Relaxed structures from a DFT study of F on Se's site at the I2 stacking fault on (0001) in CdSe (P63mc)

They can include metastable forms and reference structures, such as a clean host or a free molecule. Learned potentials proposed many of the starting structures, and made any amorphous part.

A guest at one site (Cd96FSe95, charge +1), relaxed in r2SCAN:
192
Lattice="13.0197 -7.5169 0 0 15.0338 0 -2.1699 -1.2528 28.3137" pbc="T T T"
Cd 13.018 -7.515 0.001
Cd 6.509 -3.755 0.001
Cd 10.851 -3.763 0.008
Cd 4.34 0 0.004
Cd 8.68 0.003 0.002
Cd 13.017 0.001 -0.002
Cd 2.171 3.758 0.006
Cd 6.509 3.756 0.009
Cd 10.853 3.759 0.005
Cd 4.341 7.517 -0.001
Cd 8.685 7.52 0.005
Cd 2.169 11.281 0.01
Se 10.852 -3.754 2.672
Se 6.502 -3.741 2.666
Se 0.003 0.014 2.665
Se 4.337 0.013 2.668
Se 8.673 0.016 2.667
Se 2.171 3.768 2.67
Se 6.509 3.764 2.673
Se 10.859 3.775 2.669
Se -0.003 7.525 2.661
Se 4.343 7.525 2.662
Se 8.689 7.533 2.669
Se 2.17 11.297 2.676
Cd 8.68 -2.494 3.528
Cd 2.17 1.264 3.544
Cd 10.848 1.266 3.529
Cd 0.001 5.022 3.541
Cd 4.34 5.022 3.542
Cd 8.681 5.023 3.529
Cd 2.17 8.782 3.519
Cd 6.513 8.784 3.527
Cd 10.86 -6.257 3.559
Cd 4.34 -2.484 3.558
Cd 6.502 1.26 3.558
Cd 0.002 12.551 3.558
Se 10.875 -6.256 6.23
Se 4.341 -2.458 6.231
Se 8.681 -2.485 6.196
Se 2.171 1.278 6.218
Se 6.487 1.261 6.229
Se 10.843 1.277 6.196
Se 0.004 5.032 6.21
Se 4.337 5.032 6.211
Se 8.68 5.032 6.196
Se 2.171 8.791 6.186
Se 6.518 8.794 6.194
Se 0 12.577 6.231
Cd 2.171 11.293 7.048
Cd 6.511 -3.736 7.064
Cd 10.847 -3.739 7.064
Cd 4.314 0.038 7.149
Cd 8.676 0.02 7.064
Cd 2.171 3.777 7.084
Cd 6.514 3.777 7.064
Cd 10.85 3.781 7.064
Cd -0.002 7.545 7.054
Cd 4.344 7.546 7.054
Cd 8.684 7.537 7.063
Cd 0.027 0.039 7.15
Se 6.508 -3.725 9.734
Se 10.845 -3.738 9.734
Se 8.673 0.023 9.734
Se 6.516 3.778 9.734
Se 10.853 3.792 9.735
Se 8.687 7.54 9.734
Se -0.009 7.566 9.724
Se 4.35 7.567 9.724
Se 2.171 11.278 9.721
Se 0.061 0.058 9.846
Se 4.28 0.058 9.845
Se 2.17 3.822 9.767
Cd 10.842 -6.241 10.602
Cd 4.322 -2.495 10.57
Cd 8.681 -2.48 10.605
Cd 6.518 1.275 10.603
Cd 10.839 1.287 10.604
Cd 8.68 5.037 10.605
Cd -0.027 5.071 10.576
Cd 4.368 5.071 10.576
Cd 2.171 8.778 10.617
Cd 6.522 8.804 10.603
Cd 0.019 12.539 10.57
Cd 2.17 1.389 10.735
F 2.17 1.817 13.083
Se 4.396 -2.542 13.25
Se 0.037 5.035 13.239
Se 4.304 5.034 13.238
Se 10.972 -6.27 13.267
Se 8.681 -2.525 13.268
Se 6.389 1.247 13.267
Se 10.785 1.223 13.266
Se 8.679 4.991 13.267
Se 6.576 8.739 13.266
Se 2.171 8.812 13.278
Se -0.055 12.492 13.25
Cd 0.129 2.544 14.061
Cd 4.211 2.544 14.061
Cd 8.602 2.483 14.15
Cd 8.758 -5.034 14.15
Cd 10.852 -1.286 14.154
Cd 6.543 -1.246 14.182
Cd 6.508 6.23 14.154
Cd 2.171 6.319 14.165
Cd 10.817 6.271 14.181
Cd -0.069 9.964 14.154
Cd 4.41 9.964 14.153
Cd 2.171 -1.864 14.357
Se 0.068 2.452 16.71
Se 4.272 2.452 16.71
Se 8.705 -5.052 16.801
Se 6.529 -1.29 16.82
Se 10.869 -1.289 16.803
Se 8.655 2.465 16.8
Se 2.17 6.25 16.812
Se 6.49 6.227 16.803
Se 10.83 6.227 16.819
Se -0.006 10.007 16.807
Se 4.346 10.007 16.807
Se 2.17 -1.278 16.867
Cd 10.901 -3.812 17.647
Cd 6.459 3.705 17.647
Cd 6.534 -3.803 17.703
Cd -0.043 -0.017 17.696
Cd 4.384 -0.017 17.698
Cd 8.704 -0.037 17.709
Cd 2.17 3.749 17.712
Cd 10.826 3.713 17.702
Cd 0.002 7.501 17.707
Cd 4.338 7.501 17.708
Cd 8.656 7.48 17.708
Cd 2.17 11.216 17.751
Se 10.867 -3.789 20.308
Se -0.001 -0.015 20.341
Se 4.341 -0.015 20.343
Se 6.493 3.727 20.307
Se 6.517 -3.781 20.352
Se 8.686 -0.025 20.356
Se 2.17 3.741 20.352
Se 10.842 3.736 20.352
Se -0.001 7.497 20.356
Se 4.341 7.498 20.357
Se 8.673 7.492 20.355
Se 2.17 11.247 20.385
Cd 8.697 -5.029 21.227
Cd 2.17 -1.267 21.236
Cd 6.512 -1.273 21.237
Cd 10.855 -1.291 21.232
Cd 0 2.488 21.247
Cd 4.34 2.488 21.248
Cd 8.663 2.488 21.229
Cd 2.17 6.249 21.245
Cd 6.505 6.225 21.231
Cd 10.849 6.244 21.235
Cd -0.015 9.998 21.254
Cd 4.356 9.998 21.256
Se 8.685 -5.02 23.884
Se 2.17 -1.261 23.889
Se 6.509 -1.264 23.891
Se 10.85 -1.269 23.888
Se 0.001 2.495 23.897
Se 4.341 2.495 23.897
Se 8.674 2.497 23.885
Se 6.51 6.247 23.887
Se 2.17 6.254 23.899
Se 10.852 6.254 23.889
Se -0.003 10.011 23.904
Se 4.344 10.012 23.907
Cd 6.518 -3.768 24.781
Cd 10.849 -3.77 24.784
Cd 0 -0.011 24.781
Cd 4.34 -0.012 24.78
Cd 8.681 -0.009 24.771
Cd 2.17 3.749 24.782
Cd 6.511 3.748 24.788
Cd 10.843 3.749 24.777
Cd -0.003 7.503 24.783
Cd 4.345 7.503 24.781
Cd 8.679 7.507 24.768
Cd 2.169 11.267 24.778
Se 6.514 -3.758 27.441
Se 10.85 -3.76 27.44
Se 0 0 27.438
Se 4.339 0 27.437
Se 8.679 0.002 27.432
Se 2.171 3.757 27.44
Se 6.509 3.758 27.445
Se 10.849 3.76 27.436
Se 0 7.521 27.442
Se 4.343 7.518 27.44
Se 8.681 7.518 27.428
Se 2.169 11.277 27.437

A guest at one site (Cd96FSe95, charge +1), relaxed in r2SCAN:
192
Lattice="13.0197 -7.5169 0 0 15.0338 0 -2.1699 -1.2528 28.3137" pbc="T T T"
Cd 10.849 -3.756 0.004
Cd 0 0.009 0.014
Cd 4.334 0.01 0.011
Cd 2.171 3.761 0.006
Cd 10.861 3.775 0.029
Cd 8.686 7.528 0.011
Cd 2.159 11.293 0.029
Se 0 7.541 2.647
Se 10.848 -3.754 2.674
Se 6.508 -3.744 2.653
Se 0 0.022 2.69
Se 4.323 0.021 2.682
Se 8.68 0.023 2.654
Se 2.172 3.763 2.675
Se 6.512 3.772 2.654
Se 10.879 3.792 2.703
Se 4.341 7.54 2.653
Se 8.697 7.538 2.682
Se 2.141 11.309 2.703
Cd 4.342 -2.494 3.523
Cd 8.676 -2.484 3.512
Cd 6.506 1.267 3.524
Cd 10.85 1.269 3.525
Cd 0 5.038 3.503
Cd 4.344 5.033 3.512
Cd 8.679 5.023 3.523
Cd 2.17 8.786 3.523
Cd 6.513 8.785 3.524
Cd 10.862 -6.248 3.58
Cd 2.158 1.268 3.58
Cd 0 12.584 3.637
Se 4.346 -2.502 6.194
Se 8.667 -2.472 6.181
Se 6.503 1.269 6.194
Se 10.854 1.273 6.196
Se 4.353 5.045 6.181
Se 8.675 5.015 6.194
Se 0 5.053 6.17
Se 2.167 8.79 6.195
Se 6.517 8.786 6.194
Se 10.844 -6.229 6.27
Se 2.177 1.287 6.27
Se 0.001 12.656 6.34
Cd 10.845 -3.687 7.042
Cd 2.175 3.83 7.042
Cd 10.854 3.776 7.038
Cd 2.167 11.292 7.038
Cd 6.521 -3.746 7.07
Cd 4.361 -0.008 7.067
Cd 8.677 0.027 7.066
Cd 6.5 3.771 7.07
Cd 0.001 7.54 7.079
Cd 4.343 7.544 7.066
Cd 8.659 7.509 7.067
Cd 0 0.147 7.194
F 0 0.584 9.533
Se 6.519 -3.778 9.733
Se 10.893 -3.719 9.705
Se 4.216 -0.014 9.728
Se 8.616 -0.025 9.73
Se 6.502 3.739 9.733
Se 10.787 3.732 9.719
Se 2.128 3.797 9.705
Se 4.405 7.492 9.73
Se 8.805 7.503 9.728
Se 0.001 7.573 9.743
Se 2.234 11.249 9.719
Cd 10.978 -6.216 10.502
Cd 2.043 1.301 10.502
Cd 8.686 -2.531 10.618
Cd 6.429 1.229 10.607
Cd 10.781 1.205 10.617
Cd 4.334 4.986 10.618
Cd 0.001 5.084 10.639
Cd 2.24 8.721 10.618
Cd 6.592 8.746 10.606
Cd 4.384 -2.5 10.654
Cd 8.636 5.017 10.654
Cd 0.001 11.93 10.809
Se 10.918 -6.315 13.156
Se 2.102 1.201 13.156
Se 4.365 -2.541 13.29
Se 8.701 -2.539 13.267
Se 6.482 1.214 13.258
Se 10.843 1.241 13.271
Se 0.001 5.003 13.283
Se 4.319 4.978 13.267
Se 8.656 4.976 13.289
Se 6.539 8.731 13.258
Se 2.178 8.757 13.271
Se 0.001 12.507 13.323
Cd 8.736 -5.064 14.102
Cd 2.214 -1.265 14.149
Cd 4.285 2.453 14.101
Cd 10.807 6.252 14.148
Cd 6.539 -1.284 14.172
Cd 10.851 -1.263 14.172
Cd 0 2.495 14.159
Cd 8.653 2.46 14.162
Cd 6.481 6.233 14.171
Cd 2.17 6.253 14.173
Cd 0.001 9.969 14.207
Cd 4.368 9.977 14.162
Se 8.702 -5.044 16.762
Se 2.17 -1.265 16.794
Se 6.518 -1.274 16.818
Se 10.85 -1.267 16.82
Se 0 2.488 16.799
Se 4.317 2.472 16.762
Se 8.668 2.485 16.81
Se 2.17 6.25 16.821
Se 6.501 6.243 16.817
Se 10.85 6.252 16.793
Se 0 10.004 16.84
Se 4.352 10.002 16.81
Cd 6.538 -3.79 17.682
Cd 10.847 -3.777 17.696
Cd 0 -0.016 17.695
Cd 4.343 -0.018 17.698
Cd 8.682 -0.016 17.715
Cd 2.174 3.739 17.697
Cd 6.482 3.727 17.68
Cd 10.835 3.747 17.695
Cd 0 7.492 17.721
Cd 4.338 7.501 17.716
Cd 8.677 7.499 17.695
Cd 2.185 11.263 17.696
Se 6.517 -3.772 20.341
Se 0 -0.011 20.348
Se 6.502 3.744 20.338
Se 10.846 3.752 20.35
Se 8.679 7.507 20.348
Se 10.849 -3.769 20.35
Se 4.34 -0.009 20.351
Se 8.681 -0.008 20.366
Se 2.172 3.746 20.352
Se -0.001 7.507 20.372
Se 4.34 7.509 20.367
Se 2.174 11.268 20.351
Cd 8.682 -5.023 21.241
Cd 2.17 -1.261 21.238
Cd 6.509 -1.268 21.234
Cd 10.849 -1.266 21.249
Cd 0 2.495 21.235
Cd 4.34 2.495 21.246
Cd 8.674 2.503 21.236
Cd 6.512 6.247 21.233
Cd 2.171 6.251 21.246
Cd 10.849 6.256 21.237
Cd 0 10.02 21.236
Cd 4.346 10.019 21.24
Se 8.681 -5.014 23.899
Se 2.168 -1.254 23.897
Se 6.51 -1.254 23.895
Se 10.849 -1.255 23.908
Se -0.001 2.503 23.895
Se 4.343 2.506 23.904
Se 8.68 2.51 23.895
Se 2.169 6.264 23.904
Se 6.513 6.26 23.894
Se 10.85 6.264 23.896
Se -0.001 10.027 23.896
Se 4.338 10.026 23.9
Cd 6.511 -3.758 24.776
Cd 10.85 -3.763 24.781
Cd -0.001 -0.001 24.778
Cd 4.338 -0.003 24.774
Cd 8.677 0.006 24.775
Cd 2.168 3.756 24.776
Cd 6.514 3.759 24.788
Cd 10.849 3.76 24.78
Cd 0 7.524 24.777
Cd 4.345 7.516 24.77
Cd 8.68 7.514 24.778
Cd 2.166 11.276 24.785
Se 6.514 -3.75 27.439
Se 10.85 -3.753 27.445
Se -0.004 0.006 27.443
Se 4.333 0.004 27.438
Se 8.678 0.023 27.44
Se 2.166 3.766 27.44
Se 10.85 3.773 27.445
Se 0.001 7.54 27.442
Se 4.348 7.522 27.435
Se 8.684 7.522 27.442
Se 6.519 3.767 27.453
Se 2.161 11.284 27.451
Cd 4.339 -5.004 28.299
Cd 6.511 -1.24 28.301
Cd 10.849 -1.239 28.293
Cd 4.341 2.513 28.3
Cd 2.171 6.277 28.298

A guest at one site (Cd96FSe95, charge +1), relaxed in r2SCAN:
192
Lattice="13.0197 -7.5169 0 0 15.0338 0 -2.1699 -1.2528 28.3137" pbc="T T T"
Cd 10.855 -3.773 0.006
Cd 4.334 -0.009 0.003
Cd 8.685 -0.009 0.003
Cd 6.509 3.749 0.011
Cd 2.168 3.75 0.01
Cd 10.852 3.75 0.014
Cd 0.003 7.506 -0.001
Cd 4.343 7.51 0.004
Cd 8.677 7.511 0.008
Cd 2.165 11.262 0.005
Cd 6.51 11.259 0.007
Se 6.51 -3.758 2.666
Se 10.851 -3.759 2.665
Se 0.002 0.003 2.655
Se 4.338 0.003 2.662
Se 8.679 0.003 2.662
Se 2.171 3.76 2.667
Se 6.509 3.759 2.668
Se 10.85 3.76 2.671
Se -0.002 7.517 2.66
Se 4.341 7.516 2.662
Se 8.682 7.519 2.666
Se 2.167 11.276 2.664
Cd 10.855 -6.265 3.546
Cd 4.339 -2.502 3.54
Cd 8.681 -2.501 3.54
Cd 2.169 1.253 3.544
Cd 6.509 1.253 3.544
Cd 10.848 1.252 3.546
Cd 0.001 5.013 3.544
Cd 4.34 5.013 3.549
Cd 8.678 5.013 3.545
Cd 2.169 8.769 3.537
Cd 6.51 8.769 3.542
Cd 0 12.536 3.544
Se 10.86 -6.257 6.211
Se 4.34 -2.483 6.204
Se 8.682 -2.482 6.205
Se 2.174 1.266 6.208
Se 6.506 1.265 6.209
Se 10.841 1.261 6.211
Se 0.006 5.02 6.207
Se 4.34 5.02 6.213
Se 8.674 5.02 6.209
Se 2.171 8.779 6.201
Se 6.509 8.778 6.204
Se -0.001 12.553 6.207
Cd 6.512 -3.744 7.058
Cd 10.848 -3.746 7.068
Cd 0.013 0.02 7.106
Cd 4.34 0.02 7.095
Cd 8.668 0.019 7.103
Cd 2.172 3.766 7.09
Cd 6.507 3.766 7.09
Cd 10.852 3.771 7.068
Cd -0.002 7.529 7.071
Cd 4.339 7.527 7.082
Cd 8.684 7.529 7.071
Cd 2.169 11.289 7.058
Se 6.513 -3.736 9.725
Se 10.844 -3.734 9.736
Se 10.856 3.783 9.736
Se -0.008 7.538 9.738
Se 8.688 7.539 9.739
Se 2.167 11.297 9.725
Se 0.035 0.041 9.779
Se 4.34 0.029 9.769
Se 8.646 0.041 9.776
Se 2.17 3.776 9.762
Se 6.511 3.776 9.763
Se 4.34 7.53 9.751
Cd 10.857 -6.239 10.6
Cd 4.34 -2.494 10.581
Cd 8.677 -2.48 10.6
Cd 10.843 1.277 10.599
Cd -0.008 5.034 10.603
Cd 4.34 5.025 10.621
Cd 8.689 5.035 10.603
Cd 2.166 8.794 10.59
Cd 6.514 8.795 10.589
Cd 0.004 12.554 10.6
Cd 2.199 1.293 10.687
Cd 6.482 1.292 10.685
Se 10.858 -6.237 13.27
Se 4.34 -2.5 13.252
Se 8.673 -2.472 13.27
Se 10.843 1.279 13.269
Se -0.009 5.032 13.271
Se 8.69 5.032 13.271
Se 4.34 5.077 13.304
Se 2.159 8.819 13.258
Se 6.521 8.819 13.258
Se 0.008 12.562 13.27
Se 2.229 1.314 13.383
Se 6.452 1.314 13.382
Cd 8.692 -4.977 14.144
Cd 2.191 -1.238 14.11
Cd 6.489 -1.238 14.109
Cd 10.845 -1.224 14.14
Cd -0.009 2.53 14.147
Cd 8.69 2.53 14.147
Cd 2.141 6.324 14.113
Cd 6.54 6.324 14.113
Cd 10.855 6.293 14.14
Cd 4.34 10.032 14.148
Cd -0.012 10.057 14.144
Cd 4.34 2.643 14.274
F 4.339 3.072 16.628
Se 8.749 -5.042 16.806
Se 2.119 -1.288 16.789
Se 6.561 -1.288 16.788
Se 10.843 -1.269 16.803
Se 0.12 2.498 16.81
Se 8.559 2.498 16.81
Se 10.856 6.247 16.803
Se 2.202 6.29 16.774
Se 6.478 6.29 16.774
Se -0.07 9.992 16.806
Se 4.34 10.07 16.809
Cd 2.298 3.799 17.598
Cd 6.382 3.799 17.597
Cd 6.582 -3.817 17.69
Cd 10.929 -3.775 17.692
Cd -0.025 0.002 17.732
Cd 8.705 0.002 17.732
Cd 10.77 3.742 17.692
Cd -0.005 7.481 17.694
Cd 8.684 7.481 17.694
Cd 4.34 7.576 17.692
Cd 2.098 11.217 17.69
Cd 4.34 -0.612 17.911
Se 2.22 3.715 20.249
Se 6.46 3.715 20.248
Se 6.515 -3.787 20.344
Se 10.864 -3.785 20.344
Se 10.835 3.732 20.344
Se 0.009 7.483 20.344
Se 4.34 7.502 20.338
Se 8.67 7.483 20.344
Se 2.164 11.246 20.344
Se -0.002 -0.026 20.371
Se 4.34 -0.036 20.424
Se 8.681 -0.026 20.371
Cd 8.69 -5.043 21.234
Cd 10.863 -1.281 21.245
Cd 0.03 2.496 21.207
Cd 8.65 2.496 21.207
Cd 2.182 6.219 21.205
Cd 6.497 6.218 21.205
Cd 10.836 6.236 21.244
Cd -0.011 9.99 21.235
Cd 4.34 10.001 21.246
Cd 2.14 -1.305 21.282
Cd 6.54 -1.304 21.283
Cd 4.34 2.513 21.276
Se 8.685 -5.035 23.886
Se 2.163 -1.28 23.92
Se 6.516 -1.28 23.921
Se 10.85 -1.272 23.894
Se 0.014 2.495 23.863
Se 4.34 2.479 23.904
Se 8.665 2.495 23.863
Se 2.173 6.232 23.861
Se 6.507 6.231 23.86
Se 10.849 6.244 23.893
Se -0.006 9.999 23.886
Se 4.34 10.003 23.894
Cd 6.516 -3.794 24.792
Cd 10.858 -3.782 24.772
Cd -0.008 -0.004 24.777
Cd 4.34 -0.032 24.793
Cd 8.688 -0.004 24.779
Cd 2.167 3.743 24.79
Cd 6.512 3.743 24.792
Cd 10.84 3.734 24.771
Cd 0.009 7.491 24.77
Cd 4.34 7.487 24.761
Cd 8.67 7.491 24.768
Cd 2.163 11.24 24.792
Se 6.512 -3.772 27.443
Se 10.851 -3.771 27.427
Se -0.003 -0.005 27.431
Se 4.339 -0.01 27.443
Se 8.683 -0.005 27.433
Se 2.17 3.749 27.438
Se 6.51 3.749 27.441
Se 10.847 3.746 27.427
Se 0.004 7.505 27.426
Se 4.341 7.504 27.419
Se 8.675 7.505 27.424
Se 2.168 11.262 27.443
Cd 10.846 6.254 28.308

A guest at one site (Cd96FSe95, charge +1), relaxed in r2SCAN:
192
Lattice="13.0197 -7.5169 0 0 15.0338 0 -2.1699 -1.2528 28.3137" pbc="T T T"
Cd 0.002 0.001 0.002
Cd 4.337 0.001 0.003
Cd 2.17 3.754 0.003
Se 8.687 -0.003 2.648
Se 4.341 7.523 2.648
Se 6.516 -3.762 2.65
Se 10.845 -3.756 2.651
Se 0.006 0.003 2.67
Se 4.335 0.003 2.671
Se 2.17 3.751 2.671
Se 6.516 3.761 2.65
Se 10.846 3.754 2.65
Se 0 7.523 2.65
Se 8.675 7.515 2.65
Se 2.17 11.269 2.651
Cd 10.842 -6.263 3.509
Cd 4.343 -2.514 3.508
Cd 8.677 -2.504 3.529
Cd 6.52 1.254 3.507
Cd 10.85 1.252 3.53
Cd -0.005 5.017 3.508
Cd 4.346 5.018 3.507
Cd 8.684 5.013 3.528
Cd 2.171 8.765 3.529
Cd 6.51 8.77 3.53
Cd -0.002 12.52 3.509
Cd 2.17 1.252 3.562
Se 10.83 -6.255 6.178
Se 4.343 -2.528 6.177
Se 8.67 -2.5 6.197
Se 6.531 1.262 6.177
Se 10.85 1.253 6.198
Se -0.018 5.025 6.177
Se 4.359 5.025 6.177
Se 8.691 5.017 6.197
Se 2.171 8.758 6.197
Se 6.51 8.769 6.198
Se -0.002 12.506 6.178
Se 2.171 1.253 6.255
Cd -0.048 -0.028 7.01
Cd 4.39 -0.028 7.009
Cd 2.171 3.815 7.009
Cd 6.519 3.763 7.049
Cd 6.512 -3.765 7.077
Cd 10.842 -3.754 7.05
Cd 8.686 0.001 7.077
Cd 10.848 3.752 7.077
Cd -0.003 7.521 7.077
Cd 4.345 7.521 7.077
Cd 8.674 7.518 7.076
Cd 2.171 11.265 7.05
Se 6.5 -3.76 9.746
Se 10.831 -3.747 9.719
Se -0.056 -0.033 9.706
Se 4.397 -0.033 9.705
Se 8.676 0.01 9.746
Se 2.171 3.824 9.705
Se 6.53 3.77 9.718
Se 10.861 3.757 9.746
Se -0.006 7.508 9.746
Se 4.347 7.508 9.746
Se 8.685 7.526 9.746
Se 2.171 11.252 9.719
Cd 2.171 1.253 9.886
Cd 10.831 -6.227 10.618
Cd 4.318 -2.541 10.618
Cd 8.663 -2.496 10.614
Cd 6.53 1.289 10.618
Cd 10.85 1.253 10.63
Cd -0.041 5.01 10.618
Cd 4.382 5.009 10.618
Cd 8.698 5.021 10.614
Cd 2.171 8.749 10.614
Cd 6.51 8.769 10.63
Cd 0.023 12.493 10.618
Se 10.962 -6.273 13.274
Se 8.705 -2.52 13.272
Se 4.292 -2.404 13.274
Se 6.398 1.244 13.274
Se 10.85 1.253 13.289
Se 0.064 4.918 13.274
Se 4.277 4.918 13.274
Se 8.655 4.997 13.272
Se 2.171 8.798 13.272
Se 6.51 8.769 13.289
Se 0.049 12.629 13.274
F 2.17 1.253 13.862
Cd 8.734 -5.041 14.142
Cd 10.903 -1.285 14.143
Cd 8.627 2.476 14.143
Cd 6.458 6.232 14.143
Cd 0.002 10.083 14.142
Cd 4.339 10.084 14.143
Cd 6.538 -1.269 14.155
Cd 2.17 -1.107 14.217
Cd 0.127 2.432 14.217
Cd 4.214 2.432 14.218
Cd 10.823 6.248 14.154
Cd 2.17 6.296 14.155
Se 8.695 -5.025 16.794
Se 6.519 -1.258 16.805
Se 10.869 -1.259 16.795
Se 2.17 -1.207 16.835
Se 0.04 2.482 16.835
Se 4.301 2.483 16.835
Se 8.665 2.492 16.795
Se 2.17 6.274 16.805
Se 6.491 6.257 16.795
Se 10.842 6.259 16.805
Se -0.004 10.042 16.794
Se 4.345 10.042 16.795
Cd 6.529 -3.765 17.692
Cd 10.861 -3.765 17.677
Cd -0.029 -0.017 17.747
Cd 4.369 -0.017 17.746
Cd 8.695 -0.013 17.692
Cd 2.17 3.791 17.746
Cd 6.5 3.752 17.679
Cd 10.832 3.752 17.691
Cd 0.004 7.536 17.692
Cd 4.337 7.536 17.692
Cd 8.666 7.504 17.691
Cd 2.17 11.287 17.677
Se 6.517 -3.762 20.344
Se 10.855 -3.762 20.333
Se 8.686 -0.004 20.343
Se 6.505 3.755 20.334
Se 10.844 3.756 20.343
Se 0.001 7.525 20.344
Se 4.34 7.524 20.343
Se 8.675 7.513 20.343
Se 2.17 11.282 20.333
Se -0.006 -0.004 20.384
Se 4.346 -0.004 20.384
Se 2.17 3.765 20.384
Cd 8.687 -5.016 21.23
Cd 6.526 -1.262 21.241
Cd 10.856 -1.257 21.228
Cd 8.675 2.502 21.228
Cd 2.17 6.282 21.241
Cd 6.505 6.261 21.228
Cd 10.834 6.255 21.243
Cd 0 10.03 21.23
Cd 4.34 10.03 21.228
Cd 2.17 -1.261 21.251
Cd -0.007 2.509 21.251
Cd 4.346 2.509 21.251
Se 8.684 -5.013 23.886
Se 2.17 -1.254 23.903
Se 6.512 -1.254 23.894
Se 10.852 -1.257 23.883
Se -0.001 2.505 23.902
Se 4.34 2.505 23.903
Se 8.68 2.506 23.883
Se 2.17 6.266 23.894
Se 6.51 6.264 23.883
Se 10.847 6.262 23.896
Se 0.001 10.027 23.886
Se 4.338 10.026 23.883
Cd 6.512 -3.763 24.764
Cd 10.848 -3.758 24.778
Cd -0.003 -0.002 24.776
Cd 4.342 -0.003 24.777
Cd 8.685 0 24.764
Cd 2.169 3.761 24.777
Cd 6.514 3.76 24.769
Cd 10.848 3.756 24.773
Cd -0.002 7.52 24.764
Cd 4.343 7.52 24.764
Cd 8.677 7.516 24.773
Cd 2.17 11.273 24.778
Se 6.51 -3.76 27.423
Se 10.852 -3.76 27.437
Se 0 -0.001 27.436
Se 4.338 -0.003 27.437
Se 8.681 0 27.423
Se 2.167 3.758 27.437
Se 6.512 3.759 27.427
Se 10.85 3.761 27.433
Se -0.001 7.517 27.423
Se 4.341 7.517 27.423
Se 8.682 7.515 27.433
Se 2.171 11.277 27.437
Cd 4.343 -5.013 28.301
Cd 8.677 -5.011 28.301
Cd 6.514 -1.255 28.298
Cd 4.343 2.507 28.299
Cd 8.68 2.503 28.301
Cd -2.17 6.267 28.301
Cd 2.171 6.268 28.298
Cd 6.508 6.264 28.301
Cd -0.001 10.019 28.301
